Simulation summary

[r²SCAN+rVV10] Al2Se2Te quintuple layer of α-In2Se3 type (Te-Al-Se-Al-Se from the top), the polar form is the one with its fourfold metal below, uniform polarization reversal at fixed lattice, starting with the fourfold metal below and sixfold above, s is the path length over all atoms (remark: not checked against measurements): energy relative to the start at s = 0.34 Å = 10.7 meV per 5-atom cell, energy relative to the start at s = 0.69 Å = 36.7 meV per 5-atom cell, energy relative to the start at s = 1.03 Å = 72.0 meV per 5-atom cell, energy relative to the start at s = 1.38 Å = 112.7 meV per 5-atom cell, energy relative to the start at s = 1.84 Å = 168.6 meV per 5-atom cell, energy relative to the start at s = 2.17 Å = 217.4 meV per 5-atom cell